Simulation summary

Crystal	Space group	Case	Theory	Remark	Result
H⁺ fragment ion production via e⁻ + MnH2 → MnH + H⁺ + 2e⁻ in the gas phase	-	-	B2GP-PLYP-D3(BJ)//ωB97X-D3(BJ)	not checked against measurements; a ground state's spin is unsure	reaction threshold energy from thermochemistry at 0 K 16.49 eV
ZrO2	Pca21	interstitial Ru	HSE06	a lower state may be missing; less sure for a partly filled d or f shell; the host's gap may be too narrow; this method missed its lab check	E(0/−2) - E_VBM 4.61 eV; E_CBM - E(0/−2) 0.92 eV
intermediate in the gas-phase ligand-exchange reaction AlCl3 + Al(C2H5)3 → Al(C2H5)Cl2 + Al(C2H5)2Cl	-	S = 0, new bonds formed and old bonds not yet broken	ωB97X-D3(BJ)	-	S − S(separated reactants) at 298 K and 1 bar -188.9 J/(mol K); Al···Al separation in the additional bonding interaction between the two reactants 2.79 angstrom; Mayer BO of the additional intermolecular Al-Al bond between the reactants 0.15; Hirshfeld group charge Q of the atoms originating from the first reactant -0.12 e
α-Ge	-	germanium vacancy (V_Ge), at the measured lattice, charge -2, spin 1, about C3v symmetry, nucleus: Ge with 3 Ge at 2.49 to 2.51 Å, with the most spin, mean of 3 alike	DD-PBE0 on HSE06 geometries	the ground state is unsure; probably depends on the cell's size; sensitive to the k-mesh	net unpaired spin inside the atomic Voronoi polyhedron 0.182 electrons